Task: estimate the r2SCAN result for Ta10Ge3Si3 in Fmm2.
Answer: V/N 16 Å3/atom

Task: estimate the SevenNet-0 (machine-learned potential) result for Sc2TaNbO8 in P2 (-2.25% uniaxial strain along [001]).
Answer: V/N 12 Å3/atom

Experimentally, Ti (P63/mmc) has a longitudinal speed of sound of 6100 m/s (298 K) and a transverse speed of sound of 3.12 km/s. Experimentally, Ti (hcp, P63/mmc) has a Debye temperature of 426 K (0 K, calorimetric).
Task: estimate the PBEsol result for omega-phase Ti.
Answer: polycrystalline longitudinal elastic wave velocity v$_l$ 6.508 km s⁻¹, v$_t$ (polycrystal) 3.643 km s⁻¹ and Debye characteristic temperature from elastic data 475.2 K

Experimentally, S (Fddd) has a density of 2 g/cm³ (293 K, crystalline).
Q: What does PBEsol give for S in P3$_2$21?
A: The mass density is 2.137 g/cm3, the average nearest-neighbor distance is 2.069 Å, the c-axis length is 4.387 Å and the average S-site bond length (6 nearest neighbors) is 2.968 Å.

Q: What does PBE+D3 give for CsPbFBr$_2$ in P4/mmm?
A: The formation energy is -2.0 eV per atom.

Experiment gives CsAgO (KAgO type, I-4) a density of 5.1 g/cm³ (directly measured density).
Q: What does PBEsol give for CsAgO in Cmcm?
A: The mass density is 4.875 g/cm3, the average nearest-neighbor distance is 2.340 Å, the length of lattice vector a is 5.713 Å, the cell length b is 11.11 Å, the c-axis length is 5.511 Å and the average Ag-site bond length (2 nearest neighbors) is 2.035 Å.

Q: What does CHGNet 0.3.0+D3(BJ) (machine-learned potential) give for Li$_5$HfP$_3$ (lithium hafnium phosphide) in C2/c (-1.6% isotropic strain within the (001) plane)?
A: The E$_{strained}$ − E$_{unstrained}$ is 1.813 meV per atom and the half-trace of the in-plane stress tensor (compression negative) is -1.079 GPa.

Task: estimate the PBEsol result for VS$_2$ (vanadium sulfide) in Pa$\bar{3}$ (-2% isotropic strain within the (001) plane).
Answer: net magnetic moment μ 0.5 μB/atom